[PET-OMAD-S (machine-learned potential)] strontium indium oxide Sr₃InO (Pm3̄m, #221) (remark: without LO-TO splitting): highest phonon wavenumber at q = 0 (without LO–TO splitting) = 224 cm^-1
[PET-OMat-S (machine-learned potential)] Y-Ru-Zn compound Y₄RuZn₃ (P4/mmm, #123) (remark: without LO-TO splitting): highest phonon wavenumber at q = 0 (without LO–TO splitting) = 190 cm^-1